{"compound": "a-InGaZnO4 with an OH site density of 6.9 sites/nm²", "system": "reaction HfCl4 → HfCl4* (between the inhibitors) at a full inhibitor layer of (dimethylamino)trimethylsilane (bound by SiMe3(NMe2) + H* → SiC3H9* + C2H7N; 3.4 per nm²), less one molecule per cell,, A = 1.16 nm², P = 10 Pa", "method": "transition-state theory on optB88-vdW//r2SCAN+rVV10", "remark": "not checked against measurements; from a constrained structure, not a true saddle; one patch of a glass that a learned potential made; the slab has a lower form; the top may be a constrained point on the way into the layer; with estimated vibrations", "log10 of the net rate per site in s⁻¹ at 150 °C, for this reaction in the absence of competing ones": 1.8, "log10 of the net rate per site in s⁻¹ at 250 °C, for this reaction in the absence of competing ones": 1.3, "log10 of the net rate per site in s⁻¹ at 350 °C, for this reaction in the absence of competing ones": 1.0}
{"compound": "methylated amorphous SiO2 (a model of SiOCH), with 2.8 Si-CH3 and 1.4 OH per nm²", "system": "reaction O-H* + Ta(NtBu)(NMe2)3 → O-Ta(NHtBu)(NMe2)3* (Ta(NtBu)(NMe2)3 = (tert-butylimido)tris(dimethylamido)tantalum) at a full inhibitor layer of (dimethylamino)trimethylsilane (bound by SiMe3(NMe2) + H* → SiC3H9* + C2H7N; 0.7 per nm²), 1.45 nm² cell, gas at 10 Pa", "method": "transition-state theory on r2SCAN+rVV10", "remark": "not checked against measurements; one patch of a glass that a learned potential made; the product can fall back, so it assumes a further step that takes 1 s; the slab may have a lower form; with estimated vibrations", "log10 of the net rate per site in s⁻¹ at 150 °C, for this reaction in the absence of competing ones": -3.9, "log10 of the net rate per site in s⁻¹ at 250 °C, for this reaction in the absence of competing ones": -5.4, "log10 of the net rate per site in s⁻¹ at 350 °C, for this reaction in the absence of competing ones": -7.4}
{"compound": "amorphous Si3N4, surface groups: 4.3 NH2/nm² + 4.3 NH/nm²", "system": "reaction N-H* + HfCp(OMe)3 → N-Hf(C5H5)(OMe)2* + MeOH (HfCp(OMe)3 = (cyclopentadienyl)trimethoxohafnium) at a full inhibitor layer of acetylacetone (enol) (bound by Hacac + NH2* → C5H7O2* + NH3; 3.4 per nm²), A = 1.16 nm², P = 10 Pa", "method": "transition-state theory on HSE06-D3(BJ)//r2SCAN+rVV10", "remark": "not checked against measurements; from a constrained structure, not a true saddle; its edge-sharing tetrahedra may be unusually reactive; one patch of a glass that a learned potential made; the final products' energy is unknown; the slab has a lower form; with estimated vibrations", "log10 of the net rate per site in s⁻¹ at 150 °C, for this reaction in the absence of competing ones": -51.8, "log10 of the net rate per site in s⁻¹ at 250 °C, for this reaction in the absence of competing ones": -43.0, "log10 of the net rate per site in s⁻¹ at 350 °C, for this reaction in the absence of competing ones": -36.9}
{"compound": "bare W(110) surface", "system": "reaction [S]* + Hf(NMe2)4 → NMe2* + [S]Hf(NMe2)3 (Hf(NMe2)4 = tetrakis(dimethylamido)hafnium) at a full inhibitor layer of butanethiol (bound by BuSH → C4H9* + S* + ½ H2; 2.7 per nm²), less one molecule per cell,, A = 1.48 nm², P = 10 Pa", "method": "transition-state theory on optB88-vdW//r2SCAN+rVV10", "remark": "not checked against measurements; no saddle was found; the products lie above the transition state; with estimated vibrations", "log10 of the net rate per site in s⁻¹ at 150 °C, for this reaction in the absence of competing ones": -31.8, "log10 of the net rate per site in s⁻¹ at 250 °C, for this reaction in the absence of competing ones": -25.2, "log10 of the net rate per site in s⁻¹ at 350 °C, for this reaction in the absence of competing ones": -20.8}
{"compound": "bare Ru(0001)", "system": "reaction Hf(OiPr)4 → Hf(OiPr)3* + OiPr* (Hf(OiPr)4 = tetraisopropoxohafnium) at a full inhibitor layer of butanethiol (bound by BuSH → C4H9S* + ½ H2; 5.7 per nm²), less one molecule per cell,, 1.57 nm² cell, gas at 10 Pa", "method": "transition-state theory on r2SCAN+rVV10", "remark": "not checked against measurements; from a constrained structure, not a true saddle; the final products' energy is unknown; with estimated vibrations", "log10 of the net rate per site in s⁻¹ at 150 °C, for this reaction in the absence of competing ones": -42.5, "log10 of the net rate per site in s⁻¹ at 250 °C, for this reaction in the absence of competing ones": -35.4, "log10 of the net rate per site in s⁻¹ at 350 °C, for this reaction in the absence of competing ones": -30.5}
{"compound": "amorphous HfO2 with 6.7 OH per nm²", "system": "reaction C3H9OSi* + H* → C3H10OSi at a full inhibitor layer of methoxytrimethylsilane (bound by SiMe3(OMe) + H* → SiC3H9* + CH4O; 2.5 per nm²), 1.19 nm² cell", "method": "transition-state theory on optB88-vdW//r2SCAN+rVV10", "remark": "r2SCAN+rVV10 missed its lab check on layers' densities and losses; one patch of a glass that a learned potential made", "log10 of the net rate per site in s⁻¹ at 150 °C, for this reaction in the absence of competing ones": -7.5, "log10 of the net rate per site in s⁻¹ at 250 °C, for this reaction in the absence of competing ones": -2.6, "log10 of the net rate per site in s⁻¹ at 350 °C, for this reaction in the absence of competing ones": 0.7, "log10 of the net rate per site in s⁻¹ at 450 °C, for this reaction in the absence of competing ones": 3.1}
{"compound": "TiN(100) (clean surface)", "system": "reaction Mo(PhEt)2 → Mo(PhEt)* + PhEt* (Mo(PhEt)2 = bis(ethylbenzene)molybdenum) at a full inhibitor layer of acetic acid (bound by AcOH → C2H3O2* + ½ H2; 5.6 per nm²), A = 1.78 nm², P = 10 Pa", "method": "transition-state theory on optB88-vdW//r2SCAN+rVV10", "remark": "not checked against measurements; from a constrained structure, not a true saddle; its electronic state is in doubt; the final products' energy is unknown; with estimated vibrations", "log10 of the net rate per site in s⁻¹ at 150 °C, for this reaction in the absence of competing ones": -74.8, "log10 of the net rate per site in s⁻¹ at 250 °C, for this reaction in the absence of competing ones": -60.8, "log10 of the net rate per site in s⁻¹ at 350 °C, for this reaction in the absence of competing ones": -51.3}
{"compound": "Si(100)-(2×1) with two H per dimer, one on each dimer atom", "system": "reaction Si-H* + BCl3 → Si-Cl* + BHCl2, A = 1.18 nm², P = 10 Pa", "method": "transition-state theory on r2SCAN+rVV10", "remark": "this method missed its lab check on sticking probabilities", "log10 of the net rate per site in s⁻¹ at 150 °C, for this reaction in the absence of competing ones": -5.1, "log10 of the net rate per site in s⁻¹ at 250 °C, for this reaction in the absence of competing ones": -4.0, "log10 of the net rate per site in s⁻¹ at 350 °C, for this reaction in the absence of competing ones": -3.3, "log10 of the net rate per site in s⁻¹ at 450 °C, for this reaction in the absence of competing ones": -2.8}
{"compound": "bare Mo(110) surface", "system": "reaction H2 → H* + H*, A = 1.12 nm², P = 10 Pa", "method": "transition-state theory on rev-vdW-DF2//r2SCAN+rVV10", "remark": "r2SCAN+rVV10 missed its lab check on barriers; assumes that the H is carried off", "log10 of the net rate per site in s⁻¹ at 150 °C, for this reaction in the absence of competing ones": 5.3, "log10 of the net rate per site in s⁻¹ at 250 °C, for this reaction in the absence of competing ones": 5.2, "log10 of the net rate per site in s⁻¹ at 350 °C, for this reaction in the absence of competing ones": 5.1, "log10 of the net rate per site in s⁻¹ at 450 °C, for this reaction in the absence of competing ones": 5.1}
{"compound": "a-Ta2O5 with an OH site density of 4.7 sites/nm²", "system": "reaction [C4H9S]* + Ru(tmm)(CO)3 → [C4H9S]Ru(tmm)(CO)2* + CO (Ru(tmm)(CO)3 = tricarbonyl(trimethylenemethane)ruthenium) at a full inhibitor layer of butanethiol (bound by BuSH + OH* → C4H9S* + H2O; 3.1 per nm²), less one molecule per cell,, A = 1.27 nm², P = 10 Pa", "method": "transition-state theory on ωB97M-V//r2SCAN+rVV10", "remark": "not checked against measurements; an unconfirmed saddle; one patch of a glass that a learned potential made; the slab has a lower form; with estimated vibrations", "log10 of the net rate per site in s⁻¹ at 150 °C, for this reaction in the absence of competing ones": -13.4, "log10 of the net rate per site in s⁻¹ at 250 °C, for this reaction in the absence of competing ones": -11.1, "log10 of the net rate per site in s⁻¹ at 350 °C, for this reaction in the absence of competing ones": -9.5}
{"compound": "a-Al2O3 with an OH site density of 7.2 sites/nm²", "system": "reaction [C2H5O]* + Mo(cht)(CO)3 → [C2H5O]Mo(cht)(CO)2* + CO (Mo(cht)(CO)3 = tricarbonyl(cycloheptatriene)molybdenum) at a full inhibitor layer of ethanol (bound by EtOH + OH* → C2H5O* + H2O; 5.4 per nm²), less one molecule per cell,, A = 1.11 nm², P = 10 Pa", "method": "transition-state theory on optB88-vdW//r2SCAN+rVV10", "remark": "not checked against measurements; a spectator ligand has slipped on or left its metal; from a constrained structure, not a true saddle; one patch of a glass that a learned potential made; the slab has a lower form; with estimated vibrations", "log10 of the net rate per site in s⁻¹ at 150 °C, for this reaction in the absence of competing ones": -6.0, "log10 of the net rate per site in s⁻¹ at 250 °C, for this reaction in the absence of competing ones": -5.3, "log10 of the net rate per site in s⁻¹ at 350 °C, for this reaction in the absence of competing ones": -4.8}
{"compound": "bare Cu(111) surface", "system": "reaction Hf(NEtMe)4 → Hf(NEtMe)3* + NEtMe* (Hf(NEtMe)4 = tetrakis(ethylmethylamido)hafnium) at a full inhibitor layer of pyridine (bound by pyridine → C5H4N* + ½ H2; 4.7 per nm²), less one molecule per cell,, A = 1.48 nm², P = 10 Pa", "method": "transition-state theory on r2SCAN+rVV10", "remark": "not checked against measurements; from a constrained structure, not a true saddle; the final products' energy is unknown; with estimated vibrations", "log10 of the net rate per site in s⁻¹ at 150 °C, for this reaction in the absence of competing ones": -34.4, "log10 of the net rate per site in s⁻¹ at 250 °C, for this reaction in the absence of competing ones": -29.0, "log10 of the net rate per site in s⁻¹ at 350 °C, for this reaction in the absence of competing ones": -25.2}
{"compound": "hydroxylated m-ZrO2(-111) slab carrying 4.5 bridging OH per nm²", "system": "reaction O-H* + HfCpCl3 → O-HfCl3* + CpH (HfCpCl3 = trichloro(cyclopentadienyl)hafnium), A = 1.33 nm², P = 10 Pa", "method": "transition-state theory on rev-vdW-DF2//r2SCAN+rVV10", "remark": "this method missed its lab check on sticking probabilities; a higher saddle may lie on the way; includes a rearrangement of the surface", "log10 of the net rate per site in s⁻¹ at 150 °C, for this reaction in the absence of competing ones": 3.3, "log10 of the net rate per site in s⁻¹ at 250 °C, for this reaction in the absence of competing ones": 4.1, "log10 of the net rate per site in s⁻¹ at 350 °C, for this reaction in the absence of competing ones": 4.1, "log10 of the net rate per site in s⁻¹ at 450 °C, for this reaction in the absence of competing ones": 4.0}
{"compound": "OH-terminated amorphous TiO2 (4.1 groups/nm²) bearing Ru(dmbd)(CO)2* formed from Ru(dmbd)(CO)3 by CO elimination", "system": "reaction Ru(dmbd)(CO)2* + H2 → Ru(dmbd)(CO)(H2)* + CO, A = 1.46 nm², P = 10 Pa", "method": "transition-state theory on optB88-vdW//r2SCAN+rVV10", "remark": "not checked against measurements; one patch of a glass that a learned potential made; the ligand could probably leave far faster unaided; with estimated vibrations", "log10 of the net rate per site in s⁻¹ at 150 °C, for this reaction in the absence of competing ones": -12.9, "log10 of the net rate per site in s⁻¹ at 250 °C, for this reaction in the absence of competing ones": -9.4, "log10 of the net rate per site in s⁻¹ at 350 °C, for this reaction in the absence of competing ones": -7.0, "log10 of the net rate per site in s⁻¹ at 450 °C, for this reaction in the absence of competing ones": -5.3}
{"compound": "Si0.5Ge0.5(100), with OH on each dimer's Si and H on its Ge, on alternate sides of the row", "system": "reaction O-H* + SiMe3(NMe2) → O-SiMe3* + HNMe2 (SiMe3(NMe2) = (dimethylamino)trimethylsilane), A = 1.22 nm², P = 10 Pa", "method": "transition-state theory on ωB97M-V//r2SCAN+rVV10", "remark": "r2SCAN+rVV10 missed its lab check on sticking probabilities; one random arrangement of the alloy", "log10 of the net rate per site in s⁻¹ at 150 °C, for this reaction in the absence of competing ones": 0.6, "log10 of the net rate per site in s⁻¹ at 250 °C, for this reaction in the absence of competing ones": 0.0, "log10 of the net rate per site in s⁻¹ at 350 °C, for this reaction in the absence of competing ones": -0.3, "log10 of the net rate per site in s⁻¹ at 450 °C, for this reaction in the absence of competing ones": -0.6}